DFT results

* wurtzite InN in P63mc, interstitial W: r²SCAN with HSE06 band edges (remark: an unsure finite-size correction; a lower state may be missing; this method missed its lab check on levels) zero phonon line (hole capture at charge +4) 0.44 eV, relaxation energy (hole capture at charge +4) 0.58 eV, mean phonon energy (hole capture at charge +4) 34 meV, lower bound on the Huang Rhys factor (hole capture at charge +4) 16.9, classical barrier to nonradiative capture (hole capture at charge +4) 0.01 eV
* H_i in a-Ga-Zn-O (Ga:Zn = 1:1), 162-atom supercell, sample 7: r²SCAN (remark: a learned potential made the glass; the activation energy is too high, to judge by measurements) long-range migration barrier from the deepest site (charge +1) 1.27 eV
* the aqueous cleavage of the Ge-O bond of Ge(OH)3-OSiH3 (a cluster model of SiGe's oxide) by HF2⁻ with NH4⁺, 3 further explicit waters, etchant at 1 mol/L, its parts already together, associative path: LC-ωPBE-D3(BJ)/SMD//B3LYP-D4 (remark: this method missed its lab check) Gibbs energy of the reactant complex relative to the separated reactants (25 °C) 19.6 kJ/mol, Gibbs energy of the first transition state relative to the separated reactants (Ge-F forms, 25 °C) 32.8 kJ/mol, Gibbs energy of the first intermediate relative to the separated reactants (adduct, 25 °C) 14.7 kJ/mol, Gibbs energy of the second intermediate relative to the separated reactants (adduct, 25 °C) 22.6 kJ/mol, Gibbs energy of the product complex relative to the separated reactants (25 °C) 2.2 kJ/mol
* RbCu4S3 in P4/mmm, no. 123: r²SCAN lattice constant a 3.892 Å, lattice constant c 9.479 Å [experiment: a = 3.928, c = 9.43 Å (KCu4S3 type, single crystal, X-ray diffraction)]
* the second transition state in the aqueous cleavage of the Si-O bond of Si(OH)3-OSi(OH)F2 (a cluster model of SiO2) by water, 3 further explicit waters, in pure water, associative path; at this point: Si-O breaks and H transfer: B3LYP-D4/C-PCM Si-O distance (bond to the leaving group) 2.040 Å, magnitude of the imaginary frequency 528 cm-1
* Rh(cyclo[CCHCHCHCH])(cod) adsorbed on Rh(211), cod: 1,5-cyclooctadiene: rev-vdW-DF2 net Bader charge on the adsorbate -0.21 e, work function change on adsorption (one adsorbate per 1.78 nm²) -0.84 eV, highest harmonic wavenumber of the adsorbate 3103 cm-1
* Co(CO)* on Co/Si-terminated CoSi(100) precovered with 9.4 SiCl/nm², 1.17 nm² of surface per periodic cell: rev-vdW-DF2 (remark: the layer rearranges into a higher form than its reference, and a lower one may exist) net Bader charge on the adsorbate -0.51 e, work function change on adsorption -0.21 eV, highest harmonic wavenumber of the adsorbate 1960 cm-1
* Cu2O(100) with 5.6×10¹⁴ cm⁻² bridging OH (copper native oxide model), reaction O-H* + Ru(EtCp)(dmpd) → O-Ru(EtCp)* + Hdmpd (Ru(EtCp)(dmpd) = (2,4-dimethylpentadienyl)(ethylcyclopentadienyl)ruthenium), cell footprint 1.43 nm²: rev-vdW-DF2//r²SCAN+rVV10 (remark: r2SCAN+rVV10 missed its lab check on barriers; crowded by its periodic images; the saddle may be that of another motion) activation barrier (from the adsorbed state) 1.24 eV